Computed values

Formula  Space group  Method  Result
Rb3CdB5O10  P21/c, no. 14  r2SCAN meta-GGA  mean Bader basin volume (Rb) 26.6 Å³; mean Bader basin volume (Cd) 17.6 Å³; mean Bader basin volume (B) 1.7 Å³; mean Bader basin volume (O) 17.4 Å³
C4H12N4O6  C2/c  r²SCAN+rVV10 shifted to the HSE06 gap  onset of direct absorption at 1 per μm 5.62 eV; computed onset above band gap 0.21 eV; onset of direct absorption at 10 per μm 6.56 eV; direct absorption at 589 nm 0.00 per μm; efficiency of an ideal solar cell 0.5 μm thick by direct absorption 0.0 %